isolated CO molecule on unsupported graphene perforated by a one-ring, six-atom pore, in the van der Waals well by RPBE-D3(0) on r2SCAN+rVV10 geometries (remark: the molecule can also react with the sheet) => largest absolute site moment pointing against the main moment, in its PAW sphere 0.52 μ_B, magnitude of the largest atomic moment in its PAW sphere 0.52 μ_B